Computed values

r2SCAN run on β-magnesium molybdate (C2/m), substitutional silicon on the magnesium site (site 2 of 2), substituted fraction x = 1/4 finished: total spin moment per cell = 0.000 Bohr magnetons, maximum spin magnetic moment on a single atom = 0.420 Bohr magnetons
optB88-vdW+U+SOC run on Al2O3 (Pbcn), Ce substituting for Al, 1 in 16 finished: total spin moment per cell = 0.972 Bohr magnetons, maximum spin magnetic moment on a single atom = 0.955 Bohr magnetons, largest single-atom μ_orb (magnitude) = 0.423 Bohr magnetons
PBEsol+D3(BJ) run on Na3GaF6 (R-3), Ge substituting for Ga, 1 in 4 finished: total spin moment per cell = 1 Bohr magnetons, maximum spin magnetic moment on a single atom = 0.400 Bohr magnetons
r2SCAN run on L12 PtNi3 (Pm-3m), Ir substituting for Ni, 1 in 24 (remark: doubtful: two programs disagree under PBEsol) finished: total spin moment per cell = 22.26 Bohr magnetons
PBEsol run on BaSi2 (P4332), Zr substituting for Ba, 1 in 8 (remark: doubtful) finished: total spin moment per cell = 0.510 Bohr magnetons, maximum spin magnetic moment on a single atom = 0.168 Bohr magnetons
PBEsol run on V5O12 (P1), neutral Li interstitial, 34-atom cell (remark: doubtful: the moment doesn't fit the electron count, so bands are partly filled on this k-mesh) finished: total spin moment per cell = 2.778 Bohr magnetons, maximum spin magnetic moment on a single atom = 0.443 Bohr magnetons
r2SCAN run on monoclinic ordered FeTe1.5Se0.5 (Pm), substitutional manganese on the iron site (next to 2 Se and 4 Te), substituted fraction x = 1/8 (remark: doubtful: the moment doesn't fit the electron count, so bands are partly filled on this k-mesh) finished: total spin moment per cell = 1.14 Bohr magnetons, maximum spin magnetic moment on a single atom = 2.429 Bohr magnetons
PBEsol run on BiInSb2Te6, substitutional arsenic on the tellurium site (next to 1 In and 2 Sb) in a sheet, substituted fraction x = 1/12 (remark: doubtful) finished: total spin moment per cell = 0.307 Bohr magnetons, maximum spin magnetic moment on a single atom = 0.021 Bohr magnetons
AM05 run on monoclinic K4HClBr2 (P2/m), neutral bromine vacancy (site 2 of 2), 32-atom supercell finished: total spin moment per cell = 1 Bohr magnetons, maximum spin magnetic moment on a single atom = 0.129 Bohr magnetons
LDA run on monoclinic Sr2ZnNSb (P21/m), substitutional aluminum on the zinc site, substituted fraction x = 1/8 (remark: doubtful) finished: total spin moment per cell = 0.001 Bohr magnetons, maximum spin magnetic moment on a single atom = 0.000 Bohr magnetons
r2SCAN run on tetragonal Li2VGeO5 (P4/nmm), substitutional bismuth on the germanium site, substituted fraction x = 1/4 finished: total spin moment per cell = 3 Bohr magnetons, maximum spin magnetic moment on a single atom = 0.602 Bohr magnetons
GAM run on rhombohedral InGaSSe (R3m), neutral indium vacancy (next to 1 Ga and 3 S), 32-atom supercell (remark: doubtful: the moment doesn't fit the electron count, so bands are partly filled on this k-mesh) finished: total spin moment per cell = 0.833 Bohr magnetons, maximum spin magnetic moment on a single atom = 0.116 Bohr magnetons
HSE06 run on orthorhombic Cs2Ga3 (Fmmm), neutral gallium vacancy (4-fold site), 30-atom supercell (remark: doubtful) finished: total spin moment per cell = 0.255 Bohr magnetons, maximum spin magnetic moment on a single atom = 0.037 Bohr magnetons
HSE06 run on monoclinic In2Ga4PAs5 (Cm), neutral arsenic vacancy (site 2 of 5), 36-atom supercell (remark: doubtful) finished: total spin moment per cell = 0.000 Bohr magnetons, maximum spin magnetic moment on a single atom = 0.000 Bohr magnetons
r2SCAN run on tetragonal Mn3Pt12Ga (P4/mmm) (remark: doubtful) finished: total spin moment per cell = 13.38 Bohr magnetons
PBEsol run on ferroelectric lithium tantalate, substitutional nickel on the tantalum site, substituted fraction x = 1/8 finished: total spin moment per cell = 1 Bohr magnetons, maximum spin magnetic moment on a single atom = 0.274 Bohr magnetons
CAM-B3LYP run on h-tungsten trioxide (P6/mmm), substitutional platinum on the tungsten site, dopant: Pt, 16.7% finished: total spin moment per cell = 2 Bohr magnetons
TASK run on monoclinic lanthanum vanadate (P21/c), substitutional arsenic on the oxygen site (site 1 of 4), substituted fraction x = 1/16 finished: total spin moment per cell = 1 Bohr magnetons, maximum spin magnetic moment on a single atom = 0.388 Bohr magnetons
r2SCAN run on monoclinic LiCa2ReO6 (C2/m), neutral oxygen vacancy (2-fold site), 40-atom supercell finished: total spin moment per cell = 2 Bohr magnetons
TM run on Cs3CdBr5 (I4/mcm), Ga substituting for Cd, 1 in 4 finished: total spin moment per cell = 1 Bohr magnetons, maximum spin magnetic moment on a single atom = 0.326 Bohr magnetons
SOGGA run on zincblende Si0.5Ge0.5 (F-43m), substitutional vanadium on the silicon site, substituted fraction x = 1/27 (remark: doubtful: the moment doesn't fit the electron count, so bands are partly filled on this k-mesh) finished: total spin moment per cell = 1.75 Bohr magnetons, maximum spin magnetic moment on a single atom = 1.560 Bohr magnetons
PBEsol+U run on tetragonal strontium molybdate, substitutional arsenic on the molybdenum site, substituted fraction x = 1/4 finished: total spin moment per cell = 1 Bohr magnetons, maximum spin magnetic moment on a single atom = 0.170 Bohr magnetons
PBEsol run on zircon-type hafnium silicate, substitutional rhodium on the hafnium site, substituted fraction x = 1/8 finished: total spin moment per cell = 1 Bohr magnetons, maximum spin magnetic moment on a single atom = 0.500 Bohr magnetons
r2SCAN run on trigonal RbGaPH (P3m1), neutral hydrogen vacancy, 36-atom supercell finished: total spin moment per cell = 1 Bohr magnetons, maximum spin magnetic moment on a single atom = 0.157 Bohr magnetons
r2SCAN run on zincblende zinc selenide (F-43m), substitutional scandium on the zinc site, substituted fraction x = 1/16 (remark: doubtful) finished: total spin moment per cell = 0.926 Bohr magnetons, maximum spin magnetic moment on a single atom = 0.553 Bohr magnetons
LDA run on CuC4N2H4Cl2, Cd substituting for Cu in a sheet, 1 in 4 (remark: doubtful: the run may have ended in a false, metastable or unconverged electronic or spin state) finished: total spin moment per cell = 0.000 Bohr magnetons, maximum spin magnetic moment on a single atom = 0.000 Bohr magnetons
PBEsol+SOC run on hexagonal NaBrF2 (P63/mmc), substitutional tellurium on the bromine site, substituted fraction x = 1/8 (remark: doubtful: the moment doesn't fit the electron count, so bands are partly filled on this k-mesh) finished: total spin moment per cell = 0.775 Bohr magnetons, maximum spin magnetic moment on a single atom = 0.338 Bohr magnetons, largest single-atom μ_orb (magnitude) = 0.139 Bohr magnetons
PBEsol+SOC run on trigonal Sr3Ti2SnO9 (P-3m1), substitutional iron on the titanium site, substituted fraction x = 1/4 (remark: doubtful: the moment doesn't fit the electron count, so bands are partly filled on this k-mesh) finished: total spin moment per cell = 3.432 Bohr magnetons, maximum spin magnetic moment on a single atom = 2.785 Bohr magnetons, largest single-atom μ_orb (magnitude) = 0.023 Bohr magnetons
r2SCAN+D4 run on InGaAl4P6 (P3m1), neutral P vacancy (site 4 of 6), 48-atom cell (remark: doubtful: the moment doesn't fit the electron count, so bands are partly filled on this k-mesh) finished: total spin moment per cell = 0.778 Bohr magnetons, maximum spin magnetic moment on a single atom = 0.073 Bohr magnetons
PBEsol run on monoclinic Ba2Sc2O5 (Cm), substitutional nitrogen on the oxygen site (4-fold site), substituted fraction x = 1/20 finished: total spin moment per cell = 1 Bohr magnetons, maximum spin magnetic moment on a single atom = 0.588 Bohr magnetons
LAK run on trigonal Pb3Hf2SnO9 (P3m1), substitutional nitrogen on the oxygen site (site 2 of 3), substituted fraction x = 1/18 finished: total spin moment per cell = 1 Bohr magnetons, maximum spin magnetic moment on a single atom = 0.551 Bohr magnetons
TASK run on rhombohedral LiSr3TaO6 (R-3c), neutral lithium on the tantalum site, 44-atom supercell finished: total spin moment per cell = 4 Bohr magnetons, maximum spin magnetic moment on a single atom = 0.565 Bohr magnetons